Simulation summary

With r²SCAN+U, we obtain for MoY3O6 [R-3] a bulk over shear modulus of 2.62, a longitudinal sound speed of 6.70 km/s, a transverse sound speed of 3.37 km/s, a mean sound speed of 3.78 km/s, a Debye temperature of 464 K and a minimum lattice thermal conductivity of 1.3 W/(m K).
Calculations on Ba2SmCu3O7 [Pmmm] with r2SCAN yield a states at the Fermi level per eV per atom of its element (Ba 5d) of 0.015, a states at the Fermi level per eV per atom of its element (Sm 5d) of 0.009, a states at the Fermi level per eV per atom of its element (Cu 3d) of 0.32 and a states at the Fermi level per eV per atom of its element (O 2p) of 0.22.
Calculations on BiFe2Nb2Sb [Pm] with r2SCAN yield an electrons per atom (filled shells, Nb 4d) of 4.3, a band centre from the valence band top (filled shells, Nb 4d) of -2.14 eV, an electrons per atom (filled shells, Fe 3d) of 7.1, a band centre from the valence band top (filled shells, Fe 3d) of -1.29 eV, an electrons per atom (filled shells, Bi 6s) of 1.5 and a band centre from the valence band top (filled shells, Bi 6s) of -11.76 eV.
Calculations on InPt2Ca6 [Immm] with r2SCAN yield a volume of 28.9 Å³/atom.
With r²SCAN+rVV10, we obtain for C4H3N2O3PZn [P21/c] an electron mass (along a) of 10 m_e and an electron mass (along b) of 34 m_e.
With r2SCAN, we obtain for Zn3CuNi2Sc3 [P-62m] an electrons per atom (filled shells, Zn 3d) of 9.9 and a band centre from the Fermi level (filled shells, Zn 3d) of -7.29 eV.
With HSE06, we obtain for C3H14F2N2O13S2U2 [P21] a calculated least direct gap of 4.42 eV, a calculated band gap with spin-orbit coupling of 4.14 eV and a calculated least direct gap with spin-orbit coupling of 4.16 eV.
Calculations on Bi3Y6As2Te [C2/m] with r²SCAN+rVV10 yield a permittivity at 633 nm (ε1) of 9.3 and a permittivity at 633 nm (ε2) of 11.
Calculations on GaLa3Sb [P21/m] with r²SCAN+rVV10 yield an electrons per atom (filled shells, La 5d) of 2.1, a band centre from the Fermi level (filled shells, La 5d) of -1.45 eV, an electrons per atom (filled shells, La 4f) of 0.1, a band centre from the Fermi level (filled shells, La 4f) of -1.20 eV, an electrons per atom (filled shells, Ga 4s) of 1.1 and a band centre from the Fermi level (filled shells, Ga 4s) of -5.80 eV.
Calculations on ZnCu2Rb3F9 [P-3m1] with r2SCAN yield a magnetisation of 0.11 T and a spin polarisation at Fermi level of -100 %.
With r2SCAN, we obtain for CuIr2Ca8 [Cm] a mean Bader charge (Ca) of 1.13 e, a mean Bader charge (Ir) of -3.45 e and a mean Bader charge (Cu) of -2.12 e.
Calculations on PbCs2O3 [Cmcm] with r2SCAN yield a distance to the next valence band of 0.00 eV.
Calculations on Mo3TaZr2 [R-3m] with r2SCAN yield a states at Fermi level with spin-orbit coupling of 0.61 per eV per atom.
With r2SCAN, we obtain for Bi4CaO9 [P2/c] a bulk modulus of 82 GPa.
With r2SCAN, we obtain for Rb7N12Se [R-3] a field gradient Vzz (Se) of 2.81 ×10²¹ V/m² and a field gradient's asymmetry (Se) of 0.00.
Calculations on MgCa3Si2O8 [C2/c] with r²SCAN shifted to the HSE06 gap yield an onset of direct absorption at 1 per μm of 7.12 eV, a calculated onset above band gap of 0.35 eV, an onset of direct absorption at 10 per μm of 7.82 eV, a direct absorption at 589 nm of 0.00 per μm and an efficiency of an ideal solar cell 0.5 μm thick by direct absorption of 0.0 %.
Calculations on Ga3Au4PdLa2 [P-4m2] with r2SCAN yield a states at the Fermi level per eV per atom of its element (La 5d) of 0.87, a states at the Fermi level per eV per atom of its element (La 4f) of 0.13, a states at the Fermi level per eV per atom of its element (Pd 4d) of 0.27, a states at the Fermi level per eV per atom of its element (Au 5d) of 0.12, a states at the Fermi level per eV per atom of its element (Ga 4s) of 0.054 and a states at the Fermi level per eV per atom of its element (Ga 4p) of 0.69.
With r2SCAN, we obtain for Sn8CuY4 [Pmm2] a reflectance (450 nm) of 53 %, a reflectance (550 nm) of 54 %, a reflectance (633 nm) of 56 % and a reflectance (650 nm) of 56 %.
Calculations on MnAgK2Br6 [C2/m] with HSE06 yield a sizes of the largest moments within atomic spheres (Mn) of 4.29 μB and a sizes of the largest moments within atomic spheres (Ag) of 0.15 μB.
Calculations on ZnBaAsO [P-3m1] with HSE06 yield a calculated least direct gap of 0.33 eV, a calculated band gap with spin-orbit coupling of 0.23 eV and a calculated least direct gap with spin-orbit coupling of 0.23 eV.
With r²SCAN+rVV10, we obtain for La6PTe5 [C2/m] a field gradient Vzz (P) of 0.28 ×10²¹ V/m² and a field gradient's asymmetry (P) of 0.00.
With r2SCAN, we obtain for Ru7Nb4Ge6 [Im-3m] a mean Bader basin volume (Nb) of 13.6 Å³, a mean Bader basin volume (Ru) of 16.2 Å³ and a mean Bader basin volume (Ge) of 14.8 Å³.
With r2SCAN, we obtain for SnIn3Pt4Y2 [P-4m2] a states at the Fermi level per eV per atom of its element (Y 4d) of 0.56, a states at the Fermi level per eV per atom of its element (Pt 5d) of 0.16, a states at the Fermi level per eV per atom of its element (In 5s) of 0.034, a states at the Fermi level per eV per atom of its element (In 5p) of 0.28, a states at the Fermi level per eV per atom of its element (Sn 5s) of 0.020 and a states at the Fermi level per eV per atom of its element (Sn 5p) of 0.28.
Calculations on NaC2O3N2H3 [P21/m] with r2SCAN yield an elastic constant (C46) of 0.8 GPa.